Simulation summary

Calculations on the reaction Sn-O-H* + SiH3(NiPr2) → Sn-O-SiH3* + HNiPr2 (next cycle's ligand exchange; following O-H* + SnCl4 → O-SnCl3* + HCl and then O-SnCl3* + H2O → O-SnCl2(OH)* + HCl and then O-SnCl2(OH)* + H2O → O-SnCl(OH)2* + HCl and then O-SnCl(OH)2* + H2O → O-Sn(OH)3* + HCl; the grafted Sn is bonded to one O and one OH of the surface) on (101)-oriented alpha-cristobalite SiO2 with a silanol number of 4.9 OH/nm2 (all single silanols) (simulation box cross-sectional area: 1.63 nm2) with r²SCAN+rVV10 (remark: this method missed its lab check on barriers; a barrierless path may exist; the starting surface has a lower form) yield an intrinsic activation energy (adsorbed state to transition state) of 0.11 eV and a transition state energy ETS referenced to the non-interacting reactants of -0.71 eV.